We ran DFT-PBEsol on boron substituting for carbon in Ta$_3$C$_2$Si (P6$_3$/mmc) (B doping level: 25%) and found that its average DOS within approximately ±0.4 eV of the Fermi level is 0.398 states/eV per atom.

When vanadium substituting for titanium in TiPtS$_2$Se$_2$ (P$\bar{3}$m1) (1 of 4 replaced) is calculated with rev-vdW-DF2, the average DOS within approximately ±0.4 eV of the Fermi level is 0.412 states/eV per atom, the spin polarisation near the Fermi level is 34.52 %, the total spin magnetic moment of the cell is 1.74 Bohr magnetons and the maximum atom-resolved spin moment is 1.481 Bohr magnetons.

We ran LAK on niobium monophosphide (NbP) (P6$_3$/mmc) and found that its average DOS within approximately ±0.4 eV of the Fermi level is 0.436 states/eV per atom.

We ran r2SCAN+D3(BJ) on lutetium substituting for hafnium (6-fold site) in ordered HfSSe$_{0.5}$Te$_{0.5}$ (P3m1) (1 of 8 replaced) and found that its average DOS within approximately ±0.4 eV of the Fermi level is 0.196 states/eV per atom.

We ran DFT-PBE on neutral interstitial nitrogen in fluorite-type cobalt disilicide (24-atom host supercell) and found that its average DOS within approximately ±0.4 eV of the Fermi level is 0.299 states/eV per atom.

When B substituting for Si in SnSiGe2 (R3m) (14.3% B) is calculated with DFT (LDA), the average DOS within approximately ±0.4 eV of the Fermi level is 0.129 states/eV per atom.

When a neutral sulfur-site vacancy in ordered PtS$_{0.5}$Se$_{1.5}$ (Pm) (24-atom host supercell) is calculated with PBE+D3(BJ) (remark: doubtful: the average over energy may be far from the value at the Fermi level itself, and can even change the other way), the average DOS within approximately ±0.4 eV of the Fermi level is 0.293 states/eV per atom.

We ran DFT-PBEsol on OsNi$_3$B$_4$ (Pm) and found that its average DOS within approximately ±0.4 eV of the Fermi level is 0.369 states/eV per atom.